DFT results

We ran r2SCAN+U on LiCoMnO4 (Imma) (element: Li) and found that its average lithium binding energy is 5.10 eV, its average voltage for full Li extraction is 5.10 V, its volume change upon lithium uptake relative to the lithium-free structure is 2.5 %, its energy above the convex hull of competing phases for the host emptied of all lithium is 152 meV atom⁻¹ and its average voltage for complete lithium deintercalation is 5.10 V.
When orthorhombic LiCoPO4 (Pna2_1, #33) (element: Li) is calculated with r2SCAN+U, the average lithium binding energy is 4.66 eV, the average voltage for full Li extraction is 4.66 V, the volume change upon lithium uptake relative to the lithium-free structure is -5.2 %, the energy above the convex hull of competing phases for the host emptied of all lithium is 68 meV atom⁻¹ and the average voltage for complete lithium deintercalation is 4.66 V.